At the r2SCAN+rVV10 level, PbZn$_{31}$Te$_{32}$(114) (P$\bar{4}$m2) shows a specific surface energy of 0.48 J/m2. At the DFT-r2SCAN level, BaCoGaGe$_{2}$(101) (I4mm) shows a specific surface energy of 0.87 J/m2.